{"compound": "Au4AgSn", "space_group": "C2/m", "method": "GGA-PBEsol", "remark": "without LO-TO splitting", "top zone-centre optical mode [cm⁻¹]": 150}
{"compound": "InAsO4", "space_group": "Cmcm", "system": "neutral As vacancy, 36-atom cell, from the pure elements", "method": "HSE", "remark": "doubtful: the cell isn't fully relaxed", "formation energy [eV]": 8.71}
{"compound": "VMnRuCo(110) slab", "space_group": "F-43m", "system": "8.2 Å thick film", "method": "LDA", "remark": "doubtful", "density of states within about 0.2 eV of the Fermi energy [states/eV per atom]": 1.123, "spin polarisation in the vicinity of the Fermi level [%]": 15.77, "maximum spin magnetic moment on a single atom [μB]": 3.683}
{"compound": "ZrInSn2(110) slab", "space_group": "P4/mmm", "system": "5.5 Å thick film", "method": "r²SCAN", "remark": "doubtful", "density of states within about 0.2 eV of the Fermi energy [states/eV per atom]": 0.745}
{"compound": "CdZn3Te4", "space_group": "R3m", "method": "r²SCAN", "calculated widest band gap in the vicinity of the Fermi level [eV]": 1.393, "calculated energy gap between occupied and unoccupied states [eV]": 1.393}
{"compound": "CdSnGe2O6", "space_group": "C2/c", "system": "(001) surface, 5.3 Å film", "method": "LDA", "conduction band minimum below the vacuum level [eV]": 4.19}
{"compound": "bct Sn(001) slab", "space_group": "I4/mmm", "system": "11.8 Å thick film", "lab value": "Sn (I41/amd): work function = 4.38 eV (clean surface in vacuum)", "method": "WC", "workfunction [eV]": 4.12}
{"compound": "Ba3Au4Al4", "space_group": "I-42m", "method": "HSE", "density of states within about 0.4 eV of the Fermi energy [states/eV per atom]": 0.594}
{"compound": "Mo2V2S7Se", "space_group": "P3m1", "system": "Sc substituting for Mo (site 1 of 2), 1 in 6", "method": "rVV10", "substitution energy [eV]": -0.09}
{"compound": "TaW2MoSe8", "space_group": "Cm", "method": "rev-vdW-DF2", "density of states within about 0.4 eV of the Fermi energy [states/eV per atom]": 0.279}
{"compound": "Zr5CSb3", "space_group": "P6_3/mcm", "method": "HSE", "density of states within about 0.4 eV of the Fermi energy [states/eV per atom]": 0.456}
{"compound": "Sr2MnCu3As4", "space_group": "P-4m2", "system": "Sb substituting for As (site 2 of 3), 1 in 16", "method": "MACE-MPA-0 (machine-learned potential)", "remark": "not the ground state", "substitution energy [eV]": 0.47}
{"compound": "Sn3Te2S4", "system": "sheet", "method": "GGA-PBEsol", "formation energy from the elements [eV/atom]": -0.28}
{"compound": "MnZn2WO6", "space_group": "R3", "system": "Ag-on-Mn substitution, 1-in-4 replacement", "method": "HSE", "remark": "not the ground state; doubtful: it includes the strain energy of another functional's geometry", "substitution energy [eV]": 5.14}
{"compound": "Y3CuGa2Al3(10-10) slab", "space_group": "P-62m", "system": "17.9 Å thick film", "method": "HSEsol", "remark": "doubtful: it includes the strain energy of another functional's geometry", "surface energy σ [J/m2]": 1.47}
{"compound": "CaPt2In(10-10) slab", "space_group": "P6_3/mmc", "system": "11.8 Å thick film", "method": "mBEEF", "workfunction [eV]": 3.90}